First-principles data

Compound  Space group  System  Method  Remark  Energy difference ΔE with respect to the Im-3m ordered configuration [meV per atom]
tetragonal Pd4Mg3Al  P4/mmm  P4/mmm-type order, 33% pairs of dissimilar atoms  WC  doubtful: it includes the strain energy of another functional's geometry  -7.267
Ni3AgIn4  P4/mmm  P4/mmm order with 50% unlike pairs  DFT-LDA  doubtful: it includes the strain energy of another functional's geometry  -22.55